SbGaAl₆N₈ (space group Pm) was studied in DFT-PBEsol, where its average distance from the Sb site to its 4 nearest neighbors equals 2.211 Å.
Sb₄Ga₄P₅As₃ (space group Cm) was studied in DFT-PBE, where its average distance from the Sb site to its 4 nearest neighbors equals 2.763 Å.
Within DFT-PBE, InGa2AlSb4 (space group Cm) is found to have an average distance from the Sb site to its 4 nearest neighbors of 2.740 Å.
Within DFT-r2SCAN, Sb₄AlGaN₆ (space group Cm) is found to have an average distance from the Sb site to its 4 nearest neighbors of 2.343 Å.
Within DFT-PBE, In₅GaSb₆ (indium gallium antimonide) (space group Cm) is found to have an average distance from the Sb site to its 4 nearest neighbors of 2.844 Å.
In₄AlSbAs₄ (space group Cm) was studied in DFT-r2SCAN, where its average distance from the Sb site to its 4 nearest neighbors equals 2.739 Å.
Within DFT-PBEsol, In₄AlSb₂As₃ (space group C2) is found to have an average distance from the Sb site to its 4 nearest neighbors of 2.769 Å.
Al₅InSb₄As₂ (space group Cm) was studied in DFT-PBEsol, where its average distance from the Sb site to its 4 nearest neighbors equals 2.680 Å.
InSbAl₂As₄ (space group Pm) was studied in DFT (LDA), where its average distance from the Sb site to its 4 nearest neighbors equals 2.785 Å.
Within DFT-PBE, InGaAlSb₃ (indium gallium aluminum antimonide) (space group Cm) is found to have an average distance from the Sb site to its 4 nearest neighbors of 2.754 Å.
Within DFT-PBEsol, ordered Ga₀.₂₅Al₀.₇₅Sb (space group Cm) is found to have an average distance from the Sb site to its 4 nearest neighbors of 2.665 Å.
Within DFT-PBEsol, Rb2AgSbO4 (space group P21/m) is found to have an average distance from the Sb site to its 4 nearest neighbors of 1.905 Å.
Ga₂AlSb₃ (gallium aluminum antimonide) (space group Cm) was studied in DFT-PBEsol, where its average distance from the Sb site to its 4 nearest neighbors equals 2.655 Å.
Within DFT-PBE, In₂GaSb₃ (indium gallium antimonide) (space group Cm) is found to have an average distance from the Sb site to its 4 nearest neighbors of 2.815 Å.
AlGaSbAs (space group Cm) was studied in DFT-r2SCAN, where its average distance from the Sb site to its 4 nearest neighbors equals 2.620 Å.
Within DFT-PBE, SbB₅N₆ (space group P3m1) (remark: doubtful) is found to have an average distance from the Sb site to its 4 nearest neighbors of 2.194 Å.